First-principles data

compound	system	theory	remark	result
amorphous SiO2 with 4.1 OH per nm²	reaction O-H* + RuO4 → O-RuO3(OH)* at a full inhibitor layer of methanesulfonic acid (bound by MeSO3H + OH* → CH3SO3* + H2O; 3.4 per nm²), less one molecule per cell,, 1.45 nm² cell	r2SCAN+rVV10	one patch of a glass that a learned potential made; the slab has a lower form	Bader charge of the reacting H atom at the transition state 0.66 e; Bader charge of the reacting Ru atom at the transition state 2.44 e
amorphous HfO2 with 6.7 OH per nm²	reaction [C4H9O3P]H* + Hf(OtBu)4 → [C4H9O3P]Hf(OtBu)3* + tBuOH (Hf(OtBu)4 = tetrakis(tert-butoxo)hafnium) at a full inhibitor layer of butylphosphonic acid (bound by BuPO3H2 + OH* → PC4H10O3* + H2O; 3.3 per nm²), less one molecule per cell,, 1.19 nm² cell	r2SCAN+rVV10	one patch of a glass that a learned potential made	Bader charge of the reacting H atom at the transition state 0.66 e; Bader charge of the reacting Hf atom at the transition state 2.65 e
amorphous Si3N4 with 4.3 NH2 and 4.3 NH per nm²	reaction N-H* + HfCl4 → N-HfCl3* + HCl at a full inhibitor layer of benzenethiol (bound by PhSH + NH2* → C6H5S* + NH3; 3.4 per nm²), less one molecule per cell,, 1.16 nm² cell	r2SCAN+rVV10	one patch of a glass that a learned potential made; the slab has a lower form	Bader charge of the reacting H atom at the transition state 0.49 e; Bader charge of the reacting Hf atom at the transition state 2.47 e; Bader charge of the reacting Cl atom at the transition state -0.75 e
TiN(111) + 1 ML O (next-layer N sites) + 1/3 ML H (on O)	reaction O-H* + HfCl4 → O-HfCl3* + HCl at a full inhibitor layer of trimethoxy(propyl)silane (bound by Si(nPr)(OMe)3 + H* → SiC5H13O2* + CH4O; 1.8 per nm²), 1.62 nm² supercell	r2SCAN+rVV10	an unconfirmed saddle	Bader charge of the reacting H atom at the transition state 0.45 e; Bader charge of the reacting Hf atom at the transition state 2.53 e; Bader charge of the reacting Cl atom at the transition state -0.44 e
amorphous Al2O3 with 7.2 OH per nm²	reaction O-H* + MoO2Br2 → O-MoOBr2(OH)*, 1.11 nm² cell	r2SCAN+rVV10	one patch of a glass that a learned potential made; the slab has a lower form	Bader charge of the reacting H atom at the transition state 0.63 e; Bader charge of the reacting Mo atom at the transition state 2.49 e
hydroxylated ZrO$_2$ (monoclinic) ($\bar{1}$11), 4.5 bridging OH/nm^2	reaction O-H* + Hf(NEtMe)4 → O-Hf(NEtMe)3* + HNEtMe (first ligand exchange), 1.33 nm² surface cell	r2SCAN+rVV10	crowded by its periodic images	Bader charge of the reacting H atom at the transition state 0.57 e; Bader charge of the reacting Hf atom at the transition state 2.51 e; Bader charge of the reacting N atom at the transition state -1.23 e
Cu$_2$O(100) with 5.6 bridging OH/nm² (model of native copper oxide)	reaction O-H* + AlMe2(OiPr) → O-AlMe(OiPr)* + CH4 (AlMe2(OiPr) = isopropoxodimethylaluminium), 1.43 nm² supercell	r2SCAN+rVV10	-	Bader charge of the reacting H atom at the transition state 0.47 e; Bader charge of the reacting Al atom at the transition state 2.48 e; Bader charge of the reacting C atom at the transition state -0.64 e
Mo (110), bare	reaction BuPO3H2 → O2P(OH)Bu* + H* (by O-H scission; BuPO3H2 = butylphosphonic acid), 1.12 nm² supercell	r2SCAN+rVV10	-	Bader charge of the reacting H atom at the transition state 0.19 e
amorphous TiO2 with 4.1 OH per nm²	reaction O-H* + HfCl4 → O-HfCl3* + HCl at a full inhibitor layer of 3-hexyne (bound by hexyne + H* → C6H11*; 2.7 per nm²), less one molecule per cell,, 1.46 nm² cell	r2SCAN+rVV10	an unconfirmed saddle; one patch of a glass that a learned potential made	Bader charge of the reacting H atom at the transition state 0.49 e; Bader charge of the reacting Hf atom at the transition state 2.55 e; Bader charge of the reacting Cl atom at the transition state -0.55 e